compound; space group; system; method; remark; result; expt.
gaseous GaCl2(NC4H8); -; name: dichloro(pyrrolidino)gallium; ωB97X-D3(BJ); -; "Hirshfeld charge on the Ga atom 0.52 e; Hirshfeld charge on each Cl atom -0.21 e; Hirshfeld charge on the pyrrolidino ligand -0.11 e"; -
La₂Zn₅Pb; No. 63; r2SCAN structure, axes a < c < b; r²SCAN; -; "product ρλ of resistivity and mean free path (constant mean free path, along a) 16.5 ×10⁻¹⁶ Ω m²; product ρλ of resistivity and mean free path (constant mean free path, along b) 52.3 ×10⁻¹⁶ Ω m²; product ρλ of resistivity and mean free path (constant mean free path, along c) 32.0 ×10⁻¹⁶ Ω m²; product ρλ of resistivity and mean free path (constant mean free path, from the conductivity's mean over directions) 27.0 ×10⁻¹⁶ Ω m²"; -
MgCl₂(101̄4) surface; -; reaction Mg(NH2)* + Cl* + NH3(g) → Mg(NH2)2* + HCl(g) at a top Mg atom (originally bonded to 5 Cl), 1.56 nm² cell; rev-vdW-DF2//r2SCAN+rVV10; not checked against measurements; reaction energy of the ligand's uptake 0.99 eV; -
gas-phase dissociative ionization e⁻ + HfCp2(OMe) → HfCp2 + OCH3⁺ (rearranged) + 2 e⁻; -; -; r2SCAN-D4//ωB97X-D3(BJ); "not checked against measurements; a ground state's spin is unsure"; thermochemical threshold energy at 0 K 12.31 eV; -
N_O in amorphous In-Ga-Zn-O (In:Ga:Zn = 5:1:6); -; at an O site originally bonded to Zn at 1.91 Å, Zn at 1.93 Å, Zn at 1.94 Å, Zn at 1.98 Å; HSE06 (relaxed in HSE06); "a learned potential made the glass; not checked against measurements, and a related check on crystals missed; one site in one model"; "reaction energy of filling the O vacancy (negative if favourable) (from ½N2, charge 0 when empty and -1 when filled, Fermi level at the conduction band minimum) 0.80 eV; reaction energy of filling the O vacancy (negative if favourable) (from ½N2, charge +2 when empty and -1 when filled, Fermi level at the conduction band minimum) 0.56 eV"; -
aqueous cleavage of the Sb-O bond of Sb(OH)2-OSb(OH)2 (a cluster model of the native oxide of a III-V compound of Sb) by HF with H3O⁺; -; 3 further explicit waters, etchant at 1 mol/L, its parts already together, associative path; ωB97M-V/SMD//B3LYP-D4; "this method missed its lab check; rough, as its top isn't a saddle"; "Gibbs energy barrier at 25 °C (largest rise from the reactants or any minimum reached first) 18.2 kJ/mol; log10 of the Eyring rate per bond in s⁻¹ (25 °C, 1 mol/L of preassociated etchant) 9.6"; -
Cl₂ adsorbate on non-crystalline InGaZnO₄ with an areal density of 6.9 OH groups per nm²; -; coverage 0.86 per nm², intact; r2SCAN+rVV10; "one small patch, and a learned potential made the glass; the surface is metastable, as it has a lower form"; "net Bader charge on the adsorbate -0.17 e; vacuum level shift on adsorption 0.17 eV"; -
monoclinic HfO₂; -; F replacing O neighboring an O vacancy, in its lowest form at each charge; DD-r2SCAN; not checked against measurements; "relaxation volume (charge +1, Fermi level at the valence band top) -1.9 Å³; relaxation volume (charge +1, Fermi level at the conduction band bottom) -0.6 Å³; slope of the formation energy with tensile biaxial strain in the (001) plane (charge +1, Fermi level at the valence band top) 21 meV/%; slope of the formation energy with tensile strain under uniaxial stress along [100] (charge +1, Fermi level at the valence band top) 36 meV/%"; -
CH on TiN(100) with mixed N/Ti termination; -; 1.07 nm² cell; r2SCAN+rVV10//rev-vdW-DF2; not checked against measurements; "mean formation energy per adsorbate (0.9 per nm², against CH4(g) and H2(g)) 2.51 eV; mean formation energy per adsorbate (3.7 per nm², against CH4(g) and H2(g)) 2.48 eV; mean formation energy per adsorbate (5.6 per nm², against CH4(g) and H2(g)) 2.48 eV; mean formation energy per adsorbate (7.5 per nm², against CH4(g) and H2(g)) 2.49 eV; mean formation energy per adsorbate (9.3 per nm², against CH4(g) and H2(g)) 2.53 eV; mean formation energy per adsorbate (11.2 per nm², against CH4(g) and H2(g)) 2.56 eV"; -
gas-phase reaction BCl3 + H2O → BCl2(OH) + HCl; -; -; ωB97M(2)//PBE0-D3(BJ); -; reaction enthalpy at 298 K -57.1 kJ/mol; -
α-cristobalite SiO2(101) with 4.9 single silanols per nm²; -; "etch step (*O)2Si(OH)2 + HF(g) → (*O)SiF(OH)2 + *OH (HF breaking the Si-O back bond; once the site has reacted with 1 H2O), 1.63 nm² cell"; RPBE//r2SCAN+rVV10; not checked against measurements; "adsorption energy before reaction (negative if bound) -0.39 eV; reaction energy (from the separated reactants to the product) -0.06 eV; reaction energy (from the separated reactants to the product, at the best site found) -0.23 eV"; -
zinc blende GaAs; -; interstitial Si, in the lowest form on its migration path; HSE; the same calculation in r2SCAN missed its lab check; "relaxation volume (charge +2, Fermi level at the valence band top) 19.5 Å³; relaxation volume (charge +2, Fermi level at the conduction band bottom) 57.0 Å³"; -
gas-phase dissociative ionization e⁻ + SiMe(OH)2 → SiMe(OH)⁺ + OH + 2 e⁻; -; -; B2GP-PLYP-D3(BJ)//ωB97X-D3(BJ); not checked against measurements; thermochemical threshold energy at 0 K 12.01 eV; -
AlSb; No. 216; (111) CTB, a rotation twin, under 2% compressive biaxial strain in the plane; PBEsol on r2SCAN geometries; not checked against measurements; fault energy 4.2 mJ/m²; -
clean Ru(0001); -; "reaction HfCl4 → HfCl3* + Cl* at a full inhibitor layer of 2,2,6,6-tetramethyl-3,5-heptanedione (enol) (bound by Hthd → C11H19O2* + ½ H2; 1.9 per nm²), 1.57 nm² cell"; r2SCAN+rVV10; "other bonds change too; the inhibitors move aside, over an unknown barrier"; "Bader charge of the reacting Hf atom at the transition state 2.35 e; Bader charge of the reacting Cl atom at the transition state -0.56 e"; -
amorphous gallium-zinc oxide (1:5 Ga:Zn); -; Zn atom (bonded to 4 O at 1.95 to 2.10 Å), defect-free, quenched sample 1; r²SCAN; "such values missed their lab check; a learned potential made the glass"; "quadrupole coupling C_Q of ⁶⁷Zn 17.9 MHz; field-gradient asymmetry η 0.59"; -
YCo₂B₂; No. 139; -; GGA-PBEsol; -; "lattice constant a 3.511 Å; lattice constant c 9.2806 Å"; a = 3.562, c = 9.346 Å (body-centred tetragonal, polycrystal, XRD Rietveld refinement)
gas-phase electron-impact dissociative ionization TiHCl + e⁻ → H⁺ + TiCl + 2e⁻; -; -; r2SCAN-D4//ωB97X-D3(BJ); not checked against measurements; thermochemical threshold energy at 0 K 16.29 eV; -
dissociative (e,2e) reaction of gas-phase TaS leading to S⁺ and atomic Ta; -; -; PBE0-D3(BJ)//ωB97X-D3(BJ); "not checked against measurements; includes a large, rough spin-orbit shift; a ground state's spin is unsure; an atom's spin-orbit lowering may be too small"; thermochemical threshold energy at 0 K 15.84 eV; -
the aqueous cleavage of the Si-N bond of SiH(NH2)2-NHSiH3 (a cluster model of hydrogen-rich nitride or polysilazane) by HF2⁻; -; 3 further explicit waters, etchant at 1 mol/L, associative path; ωB97M-V/SMD//B3LYP-D4; this method missed its lab check; "Gibbs energy of the reactant complex relative to the separated reactants (25 °C) 23.9 kJ/mol; Gibbs energy of the first transition state relative to the separated reactants (Si-F forms, 25 °C) 35.1 kJ/mol; Gibbs energy of the first intermediate relative to the separated reactants (adduct, 25 °C) -38.3 kJ/mol; Gibbs energy of the second transition state relative to the separated reactants (Si-F forms, 25 °C) 27.3 kJ/mol; Gibbs energy of the second intermediate relative to the separated reactants (adduct, 25 °C) 0.7 kJ/mol; Gibbs energy of the third transition state relative to the separated reactants (H transfer, 25 °C) 21.2 kJ/mol"; -
Ni(CH2CHCH2)Cp adsorbed on Si-terminated NiSi2(111) precovered with 5.2 I per nm²; -; 1.15 nm² cell; rev-vdW-DF2; -; "net Bader charge on the adsorbate -0.19 e; work function change on adsorption -0.91 eV; highest harmonic wavenumber of the adsorbate 3162 cm-1"; -
amorphous In-Ga-Zn oxide (In:Ga:Zn = 5:1:3); -; "O atom (neighbours In at 2.04 Å (which has 5 O), In at 2.04 Å (5 O), In at 2.13 Å (6 O); 2.35 Å from the defect) at an O vacancy (charge +2; the missing O was bonded to 3 In and 1 Zn; nearest metals In at 2.3 Å, In at 2.7 Å, Zn at 2.7 Å, In at 2.8 Å and In at 3.4 Å)"; r²SCAN; "such values missed their lab check; a learned potential made the glass; includes a lasting rearrangement of the glass"; "quadrupole coupling C_Q of ¹⁷O 5.64 MHz; field-gradient asymmetry η 0.14"; -
gaseous TiCl2Br; -; name: bromodichlorotitanium; CCSD(T)//ωB97X-D3(BJ); a large triples correction; vertical ionization energy 8.95 eV; -
the gas-phase dissociative electron attachment e⁻ + SiMe2(NMe2)2 → SiMe(NMe2)2⁻ + CH3; -; -; PBE0-D3(BJ)//ωB97X-D3(BJ); not checked against measurements; thermochemical threshold energy at 0 K 2.98 eV; -
Ta₂O₅ (amorphous); -; reaction Ta-O + NH3 → Ta-NH2 + H-O of one molecule with one Ta-O bond, at one 2.02 Å bond picked as typical, with the attacked Ta bonded to 6 O, and the leaving O to 2 Ta at an angle of 167° to the bond, at the transition state; r2SCAN+rVV10; "a learned potential made the glass; other bonds change too; the attacked bond doesn't fully break; a higher saddle may lie on the way"; "Bader charge of the attacked Ta 2.95 e; Bader charge of the leaving O -1.27 e; Bader charge of the molecule's N -1.35 e; Bader charge of the transferred H 0.65 e"; -
a-InGaZnO (In:Ga:Zn = 10:1:1); -; O atom (bonded to 4 In at 2.22 to 2.29 Å), defect-free, quenched sample 3; HSE06 on r2SCAN geometries; "such values missed their lab check; a learned potential made the glass"; quadrupole coupling C_Q of ¹⁷O -2.88 MHz; -
the Ti vacancy on Si/Ti-terminated Mn5Si3-type Ti5Si3(0001); -; ideal cut, lowest-energy termination; RPBE; "the same calculation in r2SCAN missed its lab check on pure metals' adatoms; its lowest form is Si vacancy plus Si on Ti's site; uses lower magnetic states in which it wasn't relaxed"; "migration barrier 2.22 eV; activation energy of diffusion, formation plus migration (stoichiometric crystal at 300 °C) 3.86 eV; migration barrier counted from the lowest metastable state on its path 2.03 eV"; -
Y–Ru pair (neutral atoms, isolated); -; lowest electronic state found, head-on collision, by centre-of-mass energy; scalar-relativistic r2SCAN; not checked against measurements; "distance of closest approach (at 1 eV) 1.649 Å; distance of closest approach (at 3 eV) 1.601 Å; distance of closest approach (at 10 eV) 1.493 Å; distance of closest approach (at 30 eV) 1.335 Å; distance of closest approach (at 100 eV) 1.115 Å; distance of closest approach (at 300 eV) 0.903 Å"; -
wurtzite AlN with Be on 4.17% of the cation sites and O on 4.17% of the anion sites; -; stress-free, one quasi-random Al46Be2N46O2 cell, single domain; r2SCAN+rVV10; not checked against measurements; "piezoelectric constant e33 1.53 C/m²; piezoelectric constant e31 -0.53 C/m²; piezoelectric constant e15 -0.28 C/m²; piezoelectric constant e31,f of a clamped film -0.95 C/m²"; -
hafnon (HfSiO₄); -; Sn replacing Hf, charge -2; r²SCAN; such values missed their lab check; "initial-state O 1s binding-energy shift from the perfect crystal (mean over 4 atoms 2.3 Å from the defect's centre) -1.25 eV; initial-state O 1s binding-energy shift from the perfect crystal (mean over 4 atoms 2.5 Å from the defect's centre) -1.09 eV"; -
Si0.5Ge0.5(100)-(2×1), with one H on each dimer atom; -; "etch step H(g) → H (on its neighbour Si), with the surface's Ge-Si parted (the first reaction of H• near the Ge-Si back bond of (*Si)2GeH2; once the site has reacted with 1 H2), at a site where one Si atom starts bonded to Si at 2.36, Ge at 2.38, Ge at 2.39, Ge at 2.40 Å, 1.22 nm² cell"; r2SCAN+rVV10; one random arrangement of the alloy; zero-point correction to the reaction energy (from the separated reactants to the product) 0.19 eV; -
cuprite Cu₂O; -; Sb replacing Cu; HSE; -; "distance from the Sb atom to its nearest neighbour, O (charge -1) 2.27 Å; displacement of the Sb atom from the lattice site (charge -1) 0.14 Å; distance from the Sb atom to its nearest neighbour, O (charge -2) 2.24 Å; displacement of the Sb atom from the lattice site (charge -2) 0.45 Å"; -